Computed values

## NbPd2 (Immm), pressurized to 6 GPa
r²SCAN results
longest Pd–neighbour distance in the first coordination sphere: 2.795 Å
dilatation ΔV/V: -2.653 %